DFT results

Calculations on MgBeZn2S4 [P3m1] with HSE yield an a of 3.772 Å, a cell length c of 12.47 Å, a ρ of 3.158 g cm⁻³ and a mean NN distance of 2.270 Å.
With rigid-ion Morse (force field), we obtain for TiSn3O8 [C222] an average volume per atom of 12.8 A^3/atom.
With HSE12, we obtain for Ag2AuTlTiSe4 [P-42m] a lowest optical-branch frequency at the BZ center (negative for an imaginary mode) of 25.48 cm⁻¹.
With HSE, we obtain for Mg4S2SeTe [I-42m] a computed smallest valence-to-conduction band gap at the same k-point of 3.177 eV.
With HISS+SOC, we obtain for Fr2AgAuS2 [C2/m] a computed VBM–CBM gap of 2.90 eV.
Calculations on Cu2HgGeSSe3 [Cm] with DFT-LDA yield an average volume per atom of 21.4 A^3/atom.
With mBEEF, we obtain for ScGaAl2N4 [Pmm2] (remark: doubtful) a directional harmonic mean hole mass ⟨1/mh*⟩⁻¹ of 2.171 m_e.
With r²SCAN, we obtain for LaEu3Fe4C4 [I4mm] an average volume per atom of 16.3 A^3/atom.
With r²SCAN, we obtain for In4AsPSb2 [I-4] (-1% uniaxial strain along [001]) an average volume per atom of 30.8 A^3/atom.
Calculations on CsNaIn2O2 [Cm] with GGA-PBEsol yield a bulk modulus B0 of 21 GPa.
With vdW-DF, we obtain for calcium metaniobate [C2/m] (+1% (001) biaxial strain) a strain energy of 1.862 meV atom⁻¹ and an avg. in-plane stress (+ = tension) of 1.879 GPa.
Calculations on Ta2W4Mo [R-3m] with GGA-PBEsol (remark: without LO-TO splitting) yield a highest optical phonon frequency at Γ of 238 cm⁻¹.
Calculations on BaSrCdAs2 [Cmc21] (-1% (001) biaxial strain) with r²SCAN yield a lowest optical-branch frequency at the BZ center (negative for an imaginary mode) of 61.93 cm⁻¹.
With HSE, we obtain for MgScNO [Pmma] an average volume per atom of 12.3 A^3/atom.
Calculations on InGa4AlP6 [P3m1] with PET-MAD-S 1.6 (machine-learned potential) yield an isotropic shear modulus μ (Hill approximation) of 45.17 GPa, a Young's modulus (Voigt–Reuss–Hill average) of 113.3 GPa, an elastic modulus C11 of 141.5 GPa, an elastic modulus C12 of 51.45 GPa, an elastic modulus C13 of 33.21 GPa and an elastic modulus C33 of 173.1 GPa.
With r2SCAN+D3(BJ)-ATM, we obtain for Cu2GaAlS4 [I-42m] a lowest optical-branch frequency at the BZ center (negative for an imaginary mode) of 92.62 cm⁻¹, a mean clamped-ion dielectric constant of 6.578 and a n∞ (orientational average) of 2.565.